Simulation summary

When trigonal CrV₂MoN₄ (P-3m1, no. 164) (P-3m1 atomic arrangement with 9% mixed pairs) is calculated with r2SCAN, the electronic density of states near the Fermi level (within about 0.4 eV) is 0.461 states/eV per atom and the relative energy taking the P3m1 atomic ordering with 9% unlike-species pairs as zero is -0.940 meV per atom.
We ran PBEsol on hexagonal Sc₂Co₃Ir₃B₄ (P6/mmm, no. 191) ([1-100], [0001] shear strain component = +3.38%) and found that its electronic density of states near the Fermi level (within about 0.4 eV) is 0.545 states/eV per atom, its largest local magnetic moment (spin contribution) is 0.000 μB, its strain energy E_s is 5.581 meV per atom and its stress in shear is 4.581 GPa.
When tetragonal Cr₈N (P4₂/mnm, no. 136) is calculated with HSE06, the electronic density of states near the Fermi level (within about 0.4 eV) is 0.541 states/eV per atom.
We ran LDA on rhombohedral TaTiNbW₄Cr (R-3m, no. 166) (R-3m atomic arrangement with 100% mixed pairs) and found that its electronic density of states near the Fermi level (within about 0.4 eV) is 0.866 states/eV per atom.
We ran PBEsol on cubic Ag₃AsO₄ (P-43n, no. 218) (at p = 8 GPa) and found that its electronic density of states near the Fermi level (within about 0.4 eV) is 0.303 states/eV per atom.
When P8SeS5 (C2/m) is calculated with rev-vdW-DF2, the electronic density of states near the Fermi level (within about 0.4 eV) is 0.152 states/eV per atom.
We ran r2SCAN on tetragonal Ti₆Fe₂Co₃Ir (I4mm, no. 107) ((110) in-plane biaxial strain of -3%) and found that its electronic density of states near the Fermi level (within about 0.4 eV) is 0.565 states/eV per atom, its spin polarization near the Fermi level is 54.37 % and its largest local magnetic moment (spin contribution) is 1.429 μB.
We ran OFR2 on NbW2Mo8 (C2/m) and found that its electronic density of states near the Fermi level (within about 0.4 eV) is 0.560 states/eV per atom.